Calculated properties

Al(110) surface carrying 17.8 adsorbed bromine atoms per nm², with no termination before adsorption, reaction 1/2 Br2(g) → Br(surface), 0.90 nm² cell by rev-vdW-DF2//r2SCAN+rVV10 (remark: r2SCAN+rVV10 missed its lab check; a rebuilt layer, which a real surface needn't reach) => coverage-averaged reaction energy, 0 → this coverage -1.67 eV, mean differential reaction energy over the coverage step from 13.3 per nm² to this coverage -1.15 eV
amorphous In-Ga-Zn-O (In:Ga:Zn = 2:1:2), Zn atom (bonded to 5 O at 1.95 to 2.36 Å), defect-free, quenched sample 3 by DFT (r2SCAN) (remark: such values missed their lab check; a learned potential made the glass; the sign means little, as η is near 1) => QCC C_Q for Zn-67 20.6 MHz, EFG asymmetry parameter η 0.99
AlMe3 adsorbed on fluorinated bixbyite Y2O3(111), with 3.1 bridging F per nm², coverage 0.52 per nm², intact by r2SCAN+rVV10 (remark: not checked against measurements) => adsorption energy referenced to half a gas-phase Al2Me6 dimer -2.00 eV
IrCl(OH)⁻ formation by electron attachment to gas-phase IrCl₂(OH) with loss of a neutral chlorine atom by B2GP-PLYP-D3(BJ)//ωB97X-D3(BJ) (remark: not checked against measurements; a ground state's spin is unsure) => thermochemical reaction threshold ΔE(0 K) 0.27 eV
step in which adsorbed CHCHCHC and adsorbed O react to give adsorbed CCHCHC and adsorbed OH on Mo(110) by rev-vdW-DF2 (remark: not checked against measurements) => energy of reaction with all species adsorbed separately 0.81 eV
wurtzite GaN (space group P63mc), Cr on Ga's site, charge 0, spin 3/2, about C1 symmetry, nucleus: Ga with 4 N at 1.94 to 1.95 Å, 3.21 Å from the atom with the most spin by r2SCAN on HSE06 geometries (remark: the isotropic part lacks core polarization; in a test radical the isotropic part was over 25% off the all-electron value) => A$_{iso}$(⁶⁹Ga) 38.1 MHz, dipolar hyperfine coupling T(⁶⁹Ga) (A∥ = A$_{iso}$ + 2T) 1.55 MHz
substitutional Cl at the Mo site 1.5 Å below the Si-terminated Mo$_{3}$Si(110) surface, Cl relaxes off the site by rev-vdW-DF2 (remark: metastable, as the impurity lies lower away from the site) => signed vertical distance of Cl above the clean slab's top atoms -0.05 angstrom, shift of Cl from its lattice site 1.49 angstrom, d$_{min}$(Cl–Si) 2.48 angstrom, d$_{min}$(Cl–Mo) 2.65 angstrom, partial charge on Cl from Bader analysis -0.67 e, largest shift in a host atom's position 0.33 angstrom
rutile O$_{2}$Sn (space group P4$_{2}$/mnm, tetragonal), N$_\text{O}$–N$_\text{O}$ pair, in its lowest form at each charge by DD-r2SCAN (remark: its two charges lie on unlike sites or axes; not checked against measurements) => charge-state transition level (2+/0) referenced to the VBM 2.37 eV, ∂(ε(+2/0) − E$_{VBM}$)/∂P 1 meV/GPa, shift per unit pressure of the (+2/0) trap depth measured from the conduction band edge, E$_{C}$ − E$_{T}$ 53 meV/GPa
aqueous cleavage of the Si-N bond of Si(NH2)2(OH)-NHSiH3 (a cluster model of silicon nitride) by water (helped by acetic acid), 3 further explicit waters, etchant at 1 mol/L, associative path by LC-ωPBE-D3(BJ)/SMD//B3LYP-D4 (remark: this method missed its lab check; probably overstates the barrier, as another protonated group would leave first; ωB97M-V's Si-N barriers are far below those from measured etch rates) => activation free energy at 25 °C (largest rise from the reactants or any earlier minimum) 38.8 kJ/mol, log10 of the per-bond transition state theory rate in s⁻¹ at 25 °C in 1 M etchant 6.0
elementary step Ti(CH₃)Cl₃* + AlCl₂* → Ti(CH₃)Cl₂* + AlCl₃* on the Al-terminated (110) surface of γ-TiAl by optB88-vdW//rev-vdW-DF2 (remark: this method puts whole depositions too far uphill) => energy of reaction with all species adsorbed separately 0.30 eV
electron-induced dipolar dissociation of gaseous W(CO)$_{4}$(PF$_{3}$) into W(CO)$_{4}$⁺ and PF$_{3}$⁻ by r2SCAN-D4//ωB97X-D3(BJ) (remark: not checked against measurements) => thermochemical reaction threshold ΔE(0 K) 10.36 eV
Si(100)-(2×1), with one NH2 and one H on each dimer, and every NH2 on the same side of the row, C atom (bonded to H, 2 C and Mg; one of 7 alike) of intact adsorbed MgCp2, coverage 0.85 per nm² by PBEsol ΔSCF on r2SCAN+rVV10 geometries (remark: not checked against measurements; partly dissociated, with a bond stretched by over 18%) => chemical shift of the C 1s binding energy against C with H, 2 C and Mg neighbours in magnesocene vapour -2.36 eV
bare (111) face of copper, reaction C5HF6O2* + H2 → Hhfac + H* at a full inhibitor layer of hexafluoroacetylacetone (enol) (bound by Hhfac → C5HO2F6* + ½ H2; 2.7 per nm²), 1.48 nm² cell, gas at 10 Pa by transition-state theory on optB88-vdW//r2SCAN+rVV10 (remark: r2SCAN+rVV10 missed its lab check on layers' densities and losses) => k$_{B}$ T² d ln k$_{des}$/dT for the gaseous product at 250 °C 0.91 eV, log10(k$_{des}$/s⁻¹) of the gaseous product at 250 °C 8.7
amorphous ternary oxide containing indium and zinc in a mole ratio of 1 to 1, O atom (bonded to 3 In and 1 Zn; to 3 In and 2 Zn without the defect; 3.13 Å from the defect) at an O vacancy (charge +2; the missing O was bonded to 4 In; nearest metals In at 2.1 Å, In at 2.3 Å, In at 2.6 Å, In at 2.7 Å and Zn at 3.0 Å) by HSE06 on r2SCAN geometries (remark: such values missed their lab check; a learned potential made the glass; includes a lasting rearrangement of the glass) => C_Q (e²qQ/h) of ¹⁷O 3.02 MHz
NO-for-Se substitution in a suspended 2H-WSe$_{2}$ monolayer by rev-vdW-DF2 (remark: not checked against measurements) => formation energy when neutral (from N2 gas, O2 gas and solid Se) 0.64 eV
InGaZnO$_{4}$ (amorphous, quench rate = 270 K/ps), Ga atom (bonded to 5 O; 3.59 Å from the defect) at interstitial H (charge -1; as H on metal; nearest metals Zn at 1.6 Å, In at 1.9 Å, Zn at 2.9 Å, In at 3.1 Å and Ga at 3.2 Å) by LAK on r2SCAN geometries (remark: such values missed their lab check; a learned potential made the glass; usually not the lowest form at this charge) => C_Q (e²qQ/h) of ⁷¹Ga -31.5 MHz